We ran DFT (r2SCAN) on the Sr-Zn-In compound Sr6ZnIn5 (No. 65) and found that its interband ε2 (3 eV) is 5.0 and its interband ε2 (5 eV) is 4.5.
We ran DFT (r2SCAN) on Mg2RhIrO8 (magnesium rhodium iridium oxide) (No. 65) and found that its interband ε2 (3 eV) is 3.3 and its interband ε2 (5 eV) is 3.9.